DFT results

tetragonal N$_3$Nb$_4$ (space group I4/mmm, no. 139), Bi impurity, rich limits set by the pure elements or spontaneous vacancies, ignoring other compounds / RPBE on r2SCAN geometries (remark: the same calculation in r2SCAN missed its lab check; this route is in doubt) / Q (V_Nb mechanism, equilibrium, Nb-rich, from the most stable site): 4.31 eV / activation energy for Nb-vacancy-mediated diffusion at equilibrium under N-rich conditions, referenced to the most stable site: 2.94 eV